Simulation summary

r2SCAN-D4/SMD//B3LYP-D4 predicts that neutral Ge–O bond hydrolysis in Ge(OGeH3)2(OH)–OGeH3 (GeO2 cluster model) in water (3 further explicit waters, in pure water, an alternative to the lowest path found, associative path) (remark: this method missed its lab check) has an overall free-energy barrier ΔG‡ (25 °C, largest climb from the reactants or any earlier minimum) of 46.6 kJ mol⁻¹.
PBE0-D3(BJ)/SMD//B3LYP-D4 gives Al-N bond breaking by HF(aq) in AlN modeled as an AlCl2(H2O)-NHAl(OH)2(H2O) cluster (3 further explicit waters, etchant at 1 mol/L, a path on which the metal first binds the new group) (remark: this method missed its lab check; the metal has fewer neighbors than in many solids, so may react far more easily than its film; the metal may hold too few waters; ωB97M-V's barriers on metals are below measured ones; forms with a further bridge, which can be much lower, were left out) an overall free-energy barrier ΔG‡ (25 °C, largest climb from the reactants or any earlier minimum) of 49.0 kJ mol⁻¹ and a log10 k (Eyring, per bond, k in s⁻¹, 25 °C, 1 M etchant) of 4.2.
ωB97M-V/SMD//B3LYP-D4 predicts that the aqueous cleavage of the Si-Si bond of SiH2(SiH3)-SiH3 (a cluster model of silicon) by water (no further explicit waters, etchant at 1 mol/L, direct path with no adduct) (remark: this method missed its lab check) has an overall free-energy barrier ΔG‡ (25 °C, largest climb from the reactants or any earlier minimum) of 176.2 kJ mol⁻¹ and a log10 k (Eyring, per bond, k in s⁻¹, 25 °C, pure water) of -18.1.
LC-ωPBE-D3(BJ)/SMD//B3LYP-D4 gives the aqueous cleavage of the Si-Si bond of Si(SiH3)(OH)2-SiH3 (a cluster model of silicon) by water (2 further explicit waters, in pure water, direct path with no adduct) (remark: this method missed its lab check; a lower path may exist) an overall free-energy barrier ΔG‡ (25 °C, largest climb from the reactants or any earlier minimum) of 111.3 kJ mol⁻¹ and a log10 k (Eyring, per bond, k in s⁻¹, 25 °C, pure water) of -6.7.
DLPNO-CCSD(T)/CBS//B3LYP-D4 plus ωB97M-V/SMD solvation gives F⁻-induced Si-N bond cleavage of SiF2-NH within the SiF2NH(SiH2NH) ring in aqueous solution, modelling silicon nitride (3 further explicit waters, etchant at 1 mol/L, associative path) (remark: this method missed its lab check; ωB97M-V's Si-N barriers are far below those from measured etch rates) an overall free-energy barrier ΔG‡ (25 °C, largest climb from the reactants or any earlier minimum) of 33.8 kJ mol⁻¹ and a log10 k (Eyring, per bond, k in s⁻¹, 25 °C, 1 M etchant) of 6.9.
ωB97M-V/SMD//B3LYP-D4 predicts that the aqueous cleavage of the Si-N bond of SiH-NH at a corner of the cage Si4(NH)6, whose other corners bear H (a cluster model of silicon nitride) by water (helped by H3PO4) (3 further explicit waters, etchant at 1 mol/L, associative path) (remark: this method missed its lab check; rough, as its top isn't a saddle; ωB97M-V's Si-N barriers are far below those from measured etch rates) has an overall free-energy barrier ΔG‡ (25 °C, largest climb from the reactants or any earlier minimum) of 12.6 kJ mol⁻¹ and a log10 k (Eyring, per bond, k in s⁻¹, 25 °C, 1 M etchant) of 10.6.
ωB97M-V/C-PCM//B3LYP-D4 gives the H3PO4-assisted Si-O hydrolysis step in aqueous etching of SiO2 (modeled by the Si(OSiH3)2(OH)-OH cluster) (3 further explicit waters, etchant at 1 mol/L, an alternative to the lowest path found, associative path) (remark: this method missed its lab check) an overall free-energy barrier ΔG‡ (25 °C, largest climb from the reactants or any earlier minimum) of 87.6 kJ mol⁻¹.
r2SCAN-D4/SMD//B3LYP-D4 gives Ti–N bond scission by HCl(aq) in the TiF3-NHTi(OH)3 cluster model of an oxidized Ti nitride surface (3 further explicit waters, etchant at 1 mol/L, its parts already together, a path on which the metal first binds the new group) (remark: this method missed its lab check; the metal has fewer neighbors than in many solids, so may react far more easily than its film; the metal may hold too few waters; ωB97M-V's barriers on metals are below measured ones; forms with a further bridge, which can be much lower, were left out) an overall free-energy barrier ΔG‡ (25 °C, largest climb from the reactants or any earlier minimum) of 36.1 kJ mol⁻¹ and a log10 k (Eyring, per bond, k in s⁻¹, 25 °C, 1 M preassociated etchant) of 6.5.
r2SCAN-D4/SMD//B3LYP-D4 predicts that the aqueous oxidation of the Si-Si bond of SiH(SiH3)2-SiH3 (a cluster model of silicon) by H2O2 (4 further explicit waters, etchant at 1 mol/L, multistep oxidation) (remark: this method missed its lab check) has an overall free-energy barrier ΔG‡ (25 °C, largest climb from the reactants or any earlier minimum) of 91.4 kJ mol⁻¹ and a log10 k (Eyring, per bond, k in s⁻¹, 25 °C, 1 M etchant) of -3.2.
LC-ωPBE-D3(BJ)/SMD//B3LYP-D4 predicts that OH⁻-induced Ge–Ge cleavage of Ge(OH)2F-GeH3 in water (cluster model for Ge) (3 further explicit waters, etchant at 1 mol/L, associative path) (remark: this method missed its lab check; ωB97M-V's barriers for Ge and SiGe are far above those from measured etch rates) has an overall free-energy barrier ΔG‡ (25 °C, largest climb from the reactants or any earlier minimum) of 102.0 kJ mol⁻¹ and a log10 k (Eyring, per bond, k in s⁻¹, 25 °C, 1 M etchant) of -5.1.
ωB97M-V/C-PCM//B3LYP-D4 gives the rupture of the Si–N bond of Si(NHSiH3)F2-NHSiH3 (a molecular model of silicon nitride) by the OH⁻ anion together with the N(CH3)4⁺ cation in water (3 further explicit waters, etchant at 1 mol/L, its parts already together, associative path) (remark: this method missed its lab check; ωB97M-V's Si-N barriers are far below those from measured etch rates) an overall free-energy barrier ΔG‡ (25 °C, largest climb from the reactants or any earlier minimum) of 54.2 kJ mol⁻¹ and a log10 k (Eyring, per bond, k in s⁻¹, 25 °C, 1 M preassociated etchant) of 3.3.
LC-ωPBE-D3(BJ)/SMD//B3LYP-D4 gives the Si-Si bond oxidation of SiF3-Si(SiH3)(GeH3)2 (SiGe cluster model) by peracetic acid in aqueous solution (3 further explicit waters, etchant at 1 mol/L, multistep oxidation) (remark: this method missed its lab check) an overall free-energy barrier ΔG‡ (25 °C, largest climb from the reactants or any earlier minimum) of 57.4 kJ mol⁻¹ and a log10 k (Eyring, per bond, k in s⁻¹, 25 °C, 1 M etchant) of 2.7.
LC-ωPBE-D3(BJ)/SMD//B3LYP-D4 predicts that Si-O bond breaking by H3PO4(aq) in SiO2 modeled as a Si(OH)2F-OSi(OH)3 cluster (1 further explicit water, etchant at 1 mol/L, an alternative to the lowest path found, associative path) (remark: this method missed its lab check) has an overall free-energy barrier ΔG‡ (25 °C, largest climb from the reactants or any earlier minimum) of 49.9 kJ mol⁻¹.
DLPNO-CCSD(T)/CBS//B3LYP-D4 plus ωB97M-V/SMD solvation gives the oxidation of the Si-H bond of Si(OH)3-H by H2O2 in aqueous HF (3 further explicit waters, etchant at 1 mol/L, its parts already together, multistep oxidation) (remark: this method missed its lab check) an overall free-energy barrier ΔG‡ (25 °C, largest climb from the reactants or any earlier minimum) of 117.6 kJ mol⁻¹ and a log10 k (Eyring, per bond, k in s⁻¹, 25 °C, 1 M preassociated etchant) of -7.8.
LC-ωPBE-D3(BJ)/SMD//B3LYP-D4 predicts that NH4⁺-assisted Si–Ge cleavage by aqueous HF2⁻ in the SiH3-GeH3 model of SiGe (3 further explicit waters, etchant at 1 mol/L, its parts already together, an alternative to the lowest path found, associative path) (remark: this method missed its lab check; ωB97M-V's barriers for Ge and SiGe are far above those from measured etch rates) has an overall free-energy barrier ΔG‡ (25 °C, largest climb from the reactants or any earlier minimum) of 100.8 kJ mol⁻¹.
LC-ωPBE-D3(BJ)/SMD//B3LYP-D4 gives HF2⁻-induced In–O cleavage of the anionic indium silicate cluster model [In(OH)3-OSi(OH)3]⁻ in water (3 further explicit waters, etchant at 1 mol/L, an alternative to the lowest path found, a path on which the metal first binds the new group) (remark: this method missed its lab check; continuum solvation is poor at so high a charge; the metal has fewer neighbors than in many solids, so may react far more easily than its film; the metal may hold too few waters; ωB97M-V's barriers on metals are below measured ones; forms with a further bridge, which can be much lower, were left out) an overall free-energy barrier ΔG‡ (25 °C, largest climb from the reactants or any earlier minimum) of 22.4 kJ mol⁻¹.